We ran PBEsol on Zn displaced from its lattice site in GaN at +0.5% strain and found that its energy of the Frenkel pair is 7.90 eV and its pair's relaxation volume is 12.8 Å³. When cubic Laves phase LaRh2 is calculated with r2SCAN, the formation energy is -0.73 eV per atom. When WS2: monolayer WS2 with 1 Au, 1 P and 1 W added, and 2 S removed, structure 218129 is calculated with our DFT code (PBEsol), the energy from the start is -1.00 eV. When the (0 0 1) surface of tetragonal BaLa3Sn2 (space group P4/nmm) is calculated with PBE, the work function is 1.77 eV. When Br|Ge2Si4|CH3 with 12×10¹² electrons per cm² is calculated with our DFT code (LDA, charged gate), the Stark shift of the gap is 185 meV and the capacitance-equivalent thickness is 1.58 nm. When tetragonal GdRhAl4Si2 (space group P4/mmm) is calculated with r2SCAN (remark: the magnetic order is undecided), the largest atomic moment is 7.06 μB, the magnetisation is 0.58 T, the size of the spin polarisation at Fermi level is 9 % and the lead of parallel spins over the best other order is 1 meV per magnetic atom. We ran RPBE on the (1 0 1) surface of tetragonal UAu4Zn2 (space group I4/mmm) and found that its adsorption energy of H by RPBE is 0.09 eV, its adsorption energy of CO by RPBE is -0.68 eV and its adsorption energy of H less that of CO by RPBE is 0.77 eV. When HfO2: polar orthorhombic HfO2 with 3 Si and 1 H added, and 3 Hf removed, in charge state −1, structure 4dce68 is calculated with our DFT code (PBEsol), the energy from the start is -2.07 eV. We ran r²SCAN+rVV10, averaged at 300 K on rhombohedral Be2Al2SnO7 (space group R32) and found that its mean hole mass is 3.30 mₑ. We ran VASP (PBEsol) on Zn-doped CuInSe2 (10^15 cm⁻³) grown at 350 °C with an anion share of 1 and a Cu share of 0.86 and found that its log10 of the holes per cm³ is 20.73, its acceptor level is 0.0386 eV, its log10 of the compensating charge per cm³ is 18.4 and its supersaturation is -0.778 eV. We ran an optimally tuned hybrid (PBE-based) on BiB3O6 (space group R-3) and found that its tuned share of exact exchange at short range is 30.2 % and its spread of the Wannier function that it's tuned on is 0.97 Å². We ran r2SCAN on monoclinic La3SbS3 (space group Cc) and found that its volume is 26.5 Å³ per atom.